Ca3LaZn8 (space group P3), neutral Zn monovacancy (VZn) (site 3 of 4), 36-atom host supercell by HSE06 hybrid DFT -> average DOS within approximately ±0.4 eV of the Fermi level 0.400 states/eV per atom
Ir2U (space group Fd-3m), Y substituting for U (YU), 1 of 8 replaced by HSE06 hybrid DFT (remark: doubtful: it includes the strain energy of another functional's geometry) -> energy of substitution -0.41 eV
Sn2GeSe3 (space group P3m1), (11-20) surface, 4.1 Å film by DFT (PBEsol) -> surface formation energy 0.24 J/m²
(100) Cl5Fr2MoO surface (space group I4mm), 3.6 Å slab by HSEsol -> maximum local spin moment 0.479 Bohr magnetons
chalcopyrite ZnSnP2 (space group I-42d), Na substituting for Sn, 1 in 8 by DFT-LDA (remark: doubtful: it includes the strain energy of another functional's geometry) -> energy of substitution 1.75 eV
BrH2ISr2 (space group P4mm), neutral Br interstitial (Br_i), 24-atom host supercell by r2SCAN0 -> computed maximum bandgap in the neighbourhood of the Fermi energy 2.691 eV, computed E_LUMO − E_HOMO 2.582 eV, net μ_spin per cell 1 Bohr magnetons, maximum local spin moment 0.083 Bohr magnetons
CrMn2Si (space group P4/mmm) by MACE-MPA-0 (machine-learned potential) -> VRH shear modulus G 99.91 GPa, polycrystalline Young's modulus (Hill) 250.7 GPa, elastic constant C11 235.0 GPa, elastic constant C12 130.8 GPa, elastic constant C13 115.8 GPa, elastic constant C33 357.7 GPa
(010) AsF6K surface (space group C2/m), 15.4 Å slab by DFT-LDA -> IP 9.80 eV
Ca3Pd2 (space group P4/mbm), neutral B interstitial, 30-atom cell by r2SCAN meta-GGA -> maximum host-atom displacement 0.497 Å
(100) NNi2Ti6 surface (space group C2/m), 20.1 Å slab by DFT-LDA -> average DOS within approximately ±0.2 eV of the Fermi level 1.067 states/eV per atom
(110) AuRu2Y3 surface (space group P4/mmm), 12.0 Å slab by DFT (PBEsol) (remark: doubtful) -> average DOS within approximately ±0.2 eV of the Fermi level 0.689 states/eV per atom
(11-20) As2LaPd2Sr surface (space group P-3m1), 4.3 Å slab by DFT (PBEsol) -> average DOS within approximately ±0.2 eV of the Fermi level 1.316 states/eV per atom